Crystal	Space group	Case	Method	Result
C	Fd-3m	Pt on C's site, charge +1, spin 1/2, about C3v symmetry	HSE06	net spin on all the C atoms 0.77 electrons; net spin on all the Pt atoms 0.23 electrons
4H-SiC	-	Mg–Ti defect pair (Mg_Si–Ti_Si), 4H, q = -1, S = 1/2, Si(k)–Si(k) sites, approx. C1 symmetry	HSE06	net spin on all the C atoms 0.88 electrons; net spin on all the Mg atoms 0.05 electrons; net spin on all the Si atoms 0.03 electrons; net spin on all the Ti atoms 0.04 electrons
baddeleyite-type HfO₂	-	C–Lu defect pair (C_O–Lu_Hf), q = +2, S = 1/2, 3-fold coordinated O site with a mean Hf–O distance of 2.08 Å, approximate C1 symmetry	HSE06	net spin on all the C atoms 0.54 electrons; net spin on all the Hf atoms 0.17 electrons; net spin on all the Lu atoms 0.00 electrons; net spin on all the O atoms 0.29 electrons